Compound & Symmetry & System & Method & Remark & Surface energy γ [J/m²] \\
\hline
(100)-oriented monoclinic Au4Pd2Ti surface & C2/m, no. 12 & 4.5 Å thick film & mBEEF & doubtful: it includes the strain energy of another functional's geometry & 1.3 \\